crystal & symmetry & case & functional & remark & result \\
\hline
Sc2GaAlN4 & P4/mmm & (110) surface, 6.5 Å film & GGA-PBE & doubtful: it includes the strain energy of another functional's geometry & surface energy 0.9 J/m2 \\
NiFe & C2/m & (100) surface, 4.1 Å film & r²SCAN & doubtful: differences from other cells or methods may come from unequal k-meshes, smearings or other settings & largest spin moment on one atom 3.026 μB \\
TiB & Pnma & (010) surface, 9.1 Å film & GGA-PBE & - & density of states within about 0.2 eV of the Fermi level 0.618 states/eV per atom \\
CoPd2Ni & Pmmm & - & LDA & - & net magnetic moment 0.8 μB/atom \\
Ga$_3$AlSc$_2$As$_6$ & P31m & - & GGA-PBEsol & - & shear modulus (Hill average) 17.59 GPa; Young's modulus (Hill average) 48.31 GPa; highest zone-centre vibration of the computed cell 332.8 cm⁻¹; energy of mixing from AlGaAs2 and ScGaAs2 in the P3m1 structure 14.36 meV/atom \\
SnSiO$_4$ & Cmmm & (0 1 0) facet, d$_{slab}$ = 9.8 Å & r²SCAN & - & surface energy 1.5 J/m2 \\
SnAg$_2$BaS$_4$ & I222 & (0 0 1) facet, d$_{slab}$ = 12.5 Å & GGA-PBE & - & mean distance to the nearest neighbour 2.541 Å; distance between the film's outermost nuclei 11.18 Å; shortest distance between two atoms 2.387 Å \\
titanium mononitride & - & (1 1 0) facet, d$_{slab}$ = 4.5 Å & GGA-PBEsol & - & surface energy 3.1 J/m2 \\